| compound | case | theory | remark | theoretical undoped band-gap energy E$_{g0}$ [eV] |
|---|---|---|---|---|
| P6_3mc ZnO with a substitutional Sb_Zn concentration of 5.9×10²⁰ cm⁻³ (1.39% of Zn sites) | neutral dopant in a 3m configuration, repeated periodically, cell clamped at the dopant-free r2SCAN lattice, SO coupling ignored | TASK on r2SCAN geometries | not checked against measurements | 2.066 |
| 0.463 at.% As-substituted Ge (Fd-3m, impurity density 2.0×10²⁰ cm⁻³) | regularly spaced neutral dopants, constrained to the pristine r2SCAN cell, no SO coupling, CBM assigned to the L point | r2SCAN meta-GGA | not checked against measurements; the band edge that is followed isn't the host's outermost in this method | 0.448 |